Calculated properties

compound  case  theory  remark  electronic DOS in a window of about ±0.2 eV centered on the Fermi energy [states/eV per atom]  E_strain [meV per atom]  uniaxial stress σ (positive in tension) [GPa]
Cr3Si-type triniobium aluminide  [110] axis strained uniaxially by +1%  DFT (r2SCAN)  doubtful: the cells may differ in a second way, such as a distortion that only some of them made, so their differences needn't come from the stated change  1.313  -2.272  -0.198